Simulation summary

We ran r²SCAN+rVV10 on one Cs atom on unsupported monolayer 1H-MoS2 with a 21.8° tilt boundary of pentagon-heptagon pairs, S-S bonded (at the top of the penetration barrier) (remark: the spin state depends on the k-mesh) and found that its Hirshfeld spin population of Cs, N↑ − N↓ is 0.04 μB and its net spin moment is 3 μB.

We ran r²SCAN ΔSCF on r²SCAN+rVV10 geometries on a C atom (in C5HF6O2; bonded to 3 F and C; one of 2 alike) of reacted hexafluoroacetylacetone (enol) (split into C5HF6O2 (on Hf) and H (on O)) on aminated m-HfO2(001) (3.8 μ-NH2 nm⁻², 3.8 μ-OH nm⁻²) (adsorption density 0.95 nm⁻²) (remark: not checked against measurements; the surface is metastable, as it has a lower form; other products may be lower) and found that its initial-state part of the C 1s shift (relative to C bonded to 3 F and C in gaseous Hhfac, a mean over 2 such atoms) is -1.17 eV.

We ran HSE06 on the complex formed by gallium incorporated on the magnesium sublattice and titanium incorporated on the magnesium sublattice in rocksalt magnesium oxide (charge 0, spin 1/2, about C2v symmetry, nucleus: O with 4 Mg at 1.90 to 2.15 Å and 1 Ti at 2.05 Å, 2.05 Å from the atom with the most spin, mean of 2 alike) (remark: this charge is never the stable one) and found that its p-orbital spin population in the atom's PAW sphere is -0.002 electrons.

When a •In≡P2O dangling bond with an added F, near the Al2O3/InP(001) interface with In termination (0.3 Å from interface 2 on the InP side, bottom cation-terminated InP(001) surface in contact with Al2O3) is calculated with HSE06 (remark: one site in one model; the site was built around H, so may be tight; a lower structure may be missing; the passivant also bonds to other atoms; not checked against measurements), the energy released on binding a free F atom, with the defect in charge state 0 both before and after is 5.47 eV.

When Al(CH3)2Cl* on Al/Ni-terminated NiAl(110) bearing 2.4 pre-adsorbed 1-dimethylamino-2-propoxide (dmap) ligands per nm² (1.64 nm² cell, dmap: 1-dimethylamino-2-propoxide) is calculated with r²SCAN+rVV10//rev-vdW-DF2 (remark: the same calculation in rev-vdW-DF2 missed its lab check on clean surfaces; the layer has a lower arrangement that the search missed; the clean surface's cell may differ in width), the ΔE_ads relative to the clean surface (positive = weaker adsorption) is 0.49 eV.

We ran RPBE-D3//r²SCAN+rVV10 on GaMe3 adsorbed on Ge(100)-(2×1), with one SH and one H on each dimer, and every SH on the same side of the row (coverage 0.78 × 10¹⁴ cm⁻², molecular state) (remark: not checked against measurements; at best metastable, as a reacted form is lower in r2SCAN+rVV10) and found that its electronic adsorption energy ΔE_ads, exothermic negative is -0.54 eV.

When the gas-phase dissociative ionization e⁻ + MnCp(CO)2(N2) → MnCp(CO)(N2) + CO⁺ + 2 e⁻ is calculated with r²SCAN-D4//ωB97X-D3(BJ) (remark: the double hybrid and the other functionals disagree; a ground state's spin is unsure), the thermodynamic threshold energy at 0 K is 16.00 eV.

When gold incorporated on the titanium sublattice in rutile titanium dioxide (M_tot = 0 μ_B at q = -1, M_tot = 1 μ_B at q = -2) is calculated with HSE06 (remark: depends on the cell's size; a lower state was found; such values missed their lab check), the lattice relaxation energy in charge state -1, starting from the relaxed structure of charge state -2 is 1.11 eV, the S_HR in charge state -1, from the geometry of charge state -2 is 20, the effective mode energy in charge state -1, one-dimensional -1/-2 configuration coordinate is 50 meV, the lattice relaxation energy in charge state -2, starting from the relaxed structure of charge state -1 is 1.00 eV, the S_HR in charge state -2, from the geometry of charge state -1 is 19 and the effective mode energy in charge state -2, one-dimensional -1/-2 configuration coordinate is 44 meV.

When the complex formed by lanthanum incorporated on the hafnium sublattice and nitrogen incorporated on the oxygen sublattice in hafnium silicate (HfSiO4) [I4_1/amd] (lowest-energy configuration for each charge state) is calculated with DD-r²SCAN (remark: the pair may not be bound; not checked against measurements), the charge-state transition level (1-/2-) referenced to the VBM is 3.97 eV, the pressure coefficient of ε(-1/-2) − E_V is 9 meV/GPa and the pressure coefficient of E_C − ε(-1/-2) is 15 meV/GPa.

We ran r²SCAN+rVV10 with HSE06 band edges on Cd on Mo's site in 2H-MoTe2 [P63/mmc] (in the growth that favours it most, with chemical potentials relative to the elements of -1.03 eV for Cd and -0.92 eV for Mo) (remark: not checked against measurements) and found that its E_form at the VBM (q = +1) is 3.12 eV, its E_form at the VBM (q = 0) is 3.45 eV, its E_form at the VBM (q = -1) is 4.09 eV, its E_form at the VBM (q = -2) is 5.06 eV and its defect formation enthalpy with the Fermi energy at midgap is 3.45 eV.

We ran PBEsol on Nb diffusion along the (10-12)[1-210] symmetric tilt grain boundary in hcp Ru (remark: the same calculation in r2SCAN missed its lab check) and found that its segregation energy, E_seg, with respect to the most stable bulk site in Ru (negative for attraction) is -0.62 eV.

When a surface O atom (bonded to 2 La, and to C of the adsorbate; 0.9 Å above the adsorbate-free surface's top heavy atom) beside intact adsorbed HCOOH on pristine hexagonal La2O3(0001) (adsorption density 0.83 nm⁻²) is calculated with r²SCAN on r²SCAN+rVV10 geometries (remark: at best metastable, as a reacted form is lower; a bond of the surface opens), the net Bader charge of the oxygen atom in the ground state is -1.31 e.

When Rh(100) with adsorbed CCCO is calculated with rev-vdW-DF2, the q_ads (Bader) is -0.56 e, the work function shift on adsorption at 1 adsorbate per 1.16 nm² is 0.27 eV and the maximum harmonic vibrational wavenumber of the adsorbate is 1843 cm⁻¹.

When the complex formed by carbon incorporated on the oxygen sublattice and lanthanum incorporated on the zirconium sublattice in baddeleyite (zirconia) (charge 0, spin 1/2, on the O site with 4 Zr at a mean 2.21 Å, about C1 symmetry, nucleus: O with 4 Zr at 2.13 to 2.39 Å, 2.63 Å from the atom with the most spin) is calculated with HSE06, the oxygen-17 hyperfine interaction tensor eigenvalue closest to zero is -6.56 MHz, the ¹⁷O A-tensor eigenvalue of intermediate magnitude is -6.64 MHz, the principal component of A(¹⁷O) with the largest absolute value is -18.2 MHz and the A_iso^core(¹⁷O) is 2.82 MHz.

We ran G0W0@ωB97X-D3(BJ)//ωB97X-D3(BJ) on gaseous Ta(NtBu)(NMe2) (name: (tert-butylimido)(dimethylamido)tantalum) (remark: not checked against measurements) and found that its binding energy of the occupied level numbered 13 from the HOMO, degenerate sets counted once is 15.6 eV, its binding energy of the occupied level numbered 14 from the HOMO, degenerate sets counted once is 15.9 eV, its binding energy of the occupied level numbered 15 from the HOMO, degenerate sets counted once is 16.2 eV, its binding energy of the occupied level numbered 16 from the HOMO, degenerate sets counted once is 17.4 eV, its binding energy of the occupied level numbered 17 from the HOMO, degenerate sets counted once is 20.4 eV and its binding energy of the occupied level numbered 18 from the HOMO, degenerate sets counted once is 22.1 eV.

We ran r2SCAN on a Ga atom (neighbours O at 1.75, 1.78 and 1.80 Å; nearest metal Zn at 3.12 Å; 2.46 Å from the defect) at an O vacancy (charge +2; the missing O was bonded to 1 Ga and 2 Zn; nearest metals Zn at 2.1 Å, Zn at 2.1 Å, Ga at 2.5 Å, Zn at 2.9 Å and Zn at 3.3 Å) in non-crystalline Ga-Zn oxide of metal composition Ga:Zn = 1:2 (remark: such values missed their lab check; a learned potential made the glass; includes a lasting rearrangement of the glass) and found that its ⁷¹Ga quadrupolar coupling constant C_Q is 64.6 MHz and its asymmetry parameter η of the electric field gradient tensor is 0.26.

When the reaction Ni(iPr-dad)2* → Ni(CH3CH(CH3)NCHCHNC(CH3)CH3)(iPr-dad)* + H* on Ni/Si-terminated NiSi(111) precovered with 7.8 Ni per nm² (1.54 nm² cell, iPr-dad: 1,4-diisopropyl-1,4-diazabutadiene) is calculated with optB88-vdW//rev-vdW-DF2 (remark: the same calculation in rev-vdW-DF2 missed its lab check on clean surfaces' barriers; the barrier may be too high, as the path starts above the reactants' lowest state), the activation energy (E_a) relative to the adsorbed reactant state is 1.13 eV and the apparent activation energy relative to the gas-phase reactant is -1.95 eV.

When the complex formed by boron incorporated on the silicon sublattice and the nitrogen vacancy in beta-silicon nitride [P6_3/m] (on N bonded to 3 Si at 1.73 Å on average, magnetization 0 μB per cell at charge 0 and 1 μB per cell at charge -1) is calculated with DD-r²SCAN (remark: one charge is never the lowest (negative U); such values missed their lab check), the lattice relaxation energy in charge state 0, starting from the relaxed structure of charge state -1 is 0.91 eV, the S_HR in charge state 0, from the geometry of charge state -1 is 18, the effective mode energy in charge state 0, one-dimensional 0/-1 configuration coordinate is 44 meV, the lattice relaxation energy in charge state -1, starting from the relaxed structure of charge state 0 is 0.86 eV, the S_HR in charge state -1, from the geometry of charge state 0 is 17 and the effective mode energy in charge state -1, one-dimensional 0/-1 configuration coordinate is 43 meV.

When silver at an interstitial site in corundum (alumina) (M_tot = 1 μ_B at q = +2, M_tot = 0 μ_B at q = +1) is calculated with r2SCAN (remark: the same atoms are lower as another defect; such barriers missed their lab check, and real ones can be far lower), the nonradiative hole capture barrier in the Marcus approximation, charge state +1 before capture is 0.00 eV.

When the surface reaction CH3OH(ads) + O(ads) → CH3O(ads) + OH(ads) on Mo(110) bearing 10.7 preadsorbed O per nm² (cell cross-section 1.12 nm^2) is calculated with r²SCAN+rVV10//rev-vdW-DF2 (remark: not checked against measurements; the layer rearranges into a lower form than its reference; the layer has a lower arrangement that the search missed), the Δ_rE for separately adsorbed species is -0.86 eV.

When a C atom (bonded to 3 H and C; one of 2 alike) of intact adsorbed acetylacetone (enol) on (2×2) adatom and rest-atom reconstruction of bare Si(111) (adsorption density 0.65 nm⁻²) is calculated with r²SCAN+rVV10 (remark: the real surface's full reconstruction is left out; at best metastable, as a reacted form is lower), the C–H bond length is 1.09 angstrom, the bond distance R(C–C) is 1.53 angstrom and the height z (z = 0 at the top heavy atom of the adsorbate-free surface) is 1.7 angstrom.

We ran r²SCAN + T-matrix and Boltzmann transport on zinc at an interstitial site in zincblende gallium arsenide [F-43m] (q = +1, S = 1/2, n_def = 1 × 10²⁰ cm⁻³, no scattering by free electrons or holes) (remark: this method missed its lab check on dopants that give free carriers; the defect's scattering is probably a little low; leaves out scattering by the defect's spin or reorientation) and found that its lattice thermal conductivity at 300 K with defect scattering from force-constant changes only (defect mass neglected) is 30.3 W/mK.

When the gas-phase reaction of IrH(CO)3 with HI giving the oxidative-addition product IrH2I(CO)3 is calculated with transition-state theory with Eckart tunneling on PBE0-D3(BJ)//ωB97X-D3(BJ) (remark: the same calculation in ωB97M-V missed its lab check on rates; overstated, as the saddle lies below the reactants; may be far slower at low pressure), the log₁₀[k_∞(100 °C)/(cm³ molec⁻¹ s⁻¹)] is -9.7, the log₁₀[k_∞(200 °C)/(cm³ molec⁻¹ s⁻¹)] is -10.1, the log₁₀[k_∞(300 °C)/(cm³ molec⁻¹ s⁻¹)] is -10.5 and the log₁₀[k_∞(400 °C)/(cm³ molec⁻¹ s⁻¹)] is -10.9.

We ran RPBE//rev-vdW-DF2 on the reaction CoCp(CO)2* → Co(CO)2* + (Cp)* on Co/Si-terminated CoSi(100) precovered with 5.1 CH3 per nm² (cell cross-section 1.56 nm^2) (remark: DFT didn't follow the whole path) and found that its apparent activation energy relative to the gas-phase reactant is 1.46 eV.